Relaxed structures from a DFT study of the reaction N2H4* → 2 NH2* on Mo(110) precovered with 6.2 I per nm²

They can include metastable forms and reference structures, such as a clean host or a free molecule. Learned potentials proposed many of the starting structures, and made any amorphous part.

A slab (I7Mo64), relaxed in rev-vdW-DF2 with the first 32 atoms held:
71
Lattice="10.9074 0 0 -3.6358 10.2836 0 0 0 22.5" pbc="T T F"
Mo 0 0 6
Mo 2.727 0 6
Mo 5.454 0 6
Mo 8.181 0 6
Mo -0.909 2.571 6
Mo 1.818 2.571 6
Mo 4.545 2.571 6
Mo 7.272 2.571 6
Mo -1.818 5.142 6
Mo 0.909 5.142 6
Mo 3.636 5.142 6
Mo 6.363 5.142 6
Mo -2.727 7.713 6
Mo 0 7.713 6
Mo 2.727 7.713 6
Mo 5.454 7.713 6
Mo 0.909 1.285 8.226
Mo 3.636 1.285 8.226
Mo 6.363 1.285 8.226
Mo 9.089 1.285 8.226
Mo 0 3.856 8.226
Mo 2.727 3.856 8.226
Mo 5.454 3.856 8.226
Mo 8.181 3.856 8.226
Mo -0.909 6.427 8.226
Mo 1.818 6.427 8.226
Mo 4.545 6.427 8.226
Mo 7.272 6.427 8.226
Mo -1.818 8.998 8.226
Mo 0.909 8.998 8.226
Mo 3.636 8.998 8.226
Mo 6.363 8.998 8.226
Mo 7.261 2.579 10.403
Mo -1.813 5.131 10.448
Mo 1.83 10.282 10.448
Mo 2.728 0.004 10.47
Mo 10.896 0.008 10.46
Mo -0.895 2.563 10.473
Mo 1.833 2.562 10.46
Mo 4.542 2.591 10.467
Mo 0.911 5.139 10.476
Mo 6.343 5.138 10.468
Mo 3.618 5.154 10.474
Mo -0.015 7.724 10.453
Mo 2.73 7.711 10.477
Mo 5.467 7.702 10.461
Mo 8.177 7.71 10.47
Mo 4.556 10.273 10.473
Mo 9.006 1.344 12.534
Mo -1.87 9.034 12.547
Mo 3.691 1.267 12.555
Mo 6.336 1.293 12.645
Mo 0.063 3.826 12.577
Mo 5.503 3.82 12.565
Mo 8.166 3.878 12.644
Mo 7.305 6.38 12.555
Mo 1.745 6.478 12.568
Mo 3.684 8.949 12.577
Mo -0.915 6.413 12.744
Mo 0.92 9.009 12.744
Mo 0.917 1.295 12.755
Mo 2.73 3.867 12.759
Mo 4.534 6.42 12.76
Mo 6.356 8.986 12.756
I 10.09 0.579 14.956
I 2.704 1.994 15.011
I -1.262 4.465 14.973
I 2.756 5.762 15.005
I 6.291 7.07 15.012
I -0.781 8.265 14.968
I 2.641 9.985 14.975
